Calculated properties

| Compound | Symmetry | Case | Method | Lowest zone-centre optic mode frequency (negative when imaginary) [1/cm] |
|---|---|---|---|---|
| ZrPdNiSn | F-43m | - | SevenNet-0 (machine-learned potential) | 48.20 |
| tetragonal RhZr2Mg | P4mm | 4.5 GPa | HISS | 137.4 |